DFT results

We ran DFT (r2SCAN) on the (110) surface of Sc2Sb (P4/nmm) (ending in half a plane of Sc over ScSb) and found that its surface energy per unit area is 1.11 J m-2.
When an O-on-Se substitution in Ge1 Ir1 Se1 (P21) (2a (0.34, 0.26, 0.94)) is calculated with r²SCAN with HSE06 band edges, the unpaired electron count at charge 0 is 0.00, the unpaired electron count at charge -1 is 1 and the unpaired electron count at charge -2 is 0.00.
When a C-on-O substitution in N2 O3 Zr3 (Cmcm) (growth environment most conducive to this defect, lattice site 4c (0, 0.75, 0.25)) is calculated with r²SCAN with HSE06 band edges (remark: further charges may be stable), the formation energy (EF = Eg/2) is 3.46 eV.
We ran DFT (r2SCAN) on an isolated Si impurity in alpha-IrSn4 (remark: it replaces Sn) and found that its ΔH_sol at saturation is 0.89 eV and its solute relaxation volume is -7.6 Å³ per solute atom.
We ran r²SCAN+rVV10 with HSE06 band edges on a Zn vacancy in Te1 Zn1 (remark: further charges may be stable) and found that its (-/2-) thermodynamic transition level above the valence band edge is 0.66 eV and its (-/2-) thermodynamic transition level below the conduction band edge is 1.66 eV.
When Pd1 Te4 V1 (Cm) is calculated with r²SCAN+rVV10, the energy of exfoliation is 24.5 meV Å⁻², the exfoliation energy per atom is 101 meV atom⁻¹, the N(EF) of the monolayer is 0.22 per eV per atom, the VB–CB overlap (monolayer) is 0.63 eV and the work function difference ΔΦ between the two faces of the monolayer is 0.11 eV.
We ran PBE0 on the complex formed by a Mg-on-Zr substitution and a H interstitial defect in m-ZrO2 (remark: the host may rearrange around Mg_Zr–H_i(+1)) and found that its E_bind (isolated defects minus complex) for Mg_Zr^0 + H_i^+ ⇌ (Mg_Zr–H_i)^+ is 0.43 eV.
We ran r²SCAN with HSE06 band edges on Sr on Ag's site in cubic Ag2O (Pn-3m) (in equilibrium with the phases into which the crystal would decompose) (remark: further charges may be stable) and found that its formation energy at the VBM for charge state +1 is 0.77 eV and its formation energy at the VBM for charge state 0 is 1.76 eV.
We ran r²SCAN+rVV10 with HSE06 band edges on a Ga antisite on the Cd site in Cd1 Ga1 S1 Sb1 (R3m) (at the allowed chemical potentials that minimize its formation energy) (remark: further charges may be stable) and found that its formation energy (EF = Eg/2) is 0.76 eV.
We ran hybrid DFT (HSE06) on interstitial H in rutile SnO2 (P42/mnm) (remark: shallow levels aren't counted) and found that its stable charge state for all Fermi levels in the gap is 1 e.
When C on N's site in YAl3N4 (Cm) (site 2a at 0.57 0 0.27) is calculated with hybrid DFT (HSE06), the luminescence band width at 300 K for capture of a hole by the defect with charge -1 is 0.50 eV.
We ran DFT (r2SCAN) on Ga1 N1 O1 Zn1 (Pca21) and found that its E_above_hull is 10 meV atom⁻¹, its energy of cohesion is 4.13 eV per atom and its D_calc is 5.91 g/cm3.